First-principles data

Q: What does our DFT code (PBEsol) give for Si: the Si(001) surface with 2 F and 2 O added, structure 4f9a40?
A: The relative energy (starting structure = 0) is -1.12 eV.

Task: estimate the DFT code (PBEsol) result for the (001) surface of TiN after addition of 1 aluminum and 2 hydrogen atoms (geometry 376855).
Answer: relative energy (starting structure = 0) -5.20 eV

Q: What does r2SCAN+rVV10 give for CsV3SnSb4 (space group P6/mmm)?
A: The magnetization M is 0.00 Bohr magnetons per atom.

Task: estimate the VASP (PBE, half hole) result for the H2N–Si–CH2–Si(O)–OH surface dimer under +0.5% strain.
Answer: N 1s CLS -0.63 eV and 2p core-level shift (CLS) of the right-hand silicon atom 1.68 eV

Task: estimate the DFT code (PBEsol) result for HfO2: polar orthorhombic HfO2 with 1 La and 1 Zr added, and 2 Hf and 1 O removed, in charge state −2, structure f9d074.
Answer: relative energy (starting structure = 0) -0.37 eV

Task: estimate the r²SCAN result for the (10-12) surface plane of AcCuGe (space group P6_3/mmc).
Answer: γ_surf 0.97 J/m2

Q: What does r²SCAN give for Ni6InSb (space group P-6m2)?
A: The E_form is -0.09 eV/atom.

Q: What does r²SCAN give for a H(i) center in Y3Pd5 (space group Cmcm)?
A: The binding energy Eb of one inserted H atom is 0.09 eV, the ΔV_rel(H_i) is 3.2 Å³ and the change in the cell's net magnetic moment due to a single hydrogen interstitial is 0.00 Bohr magnetons.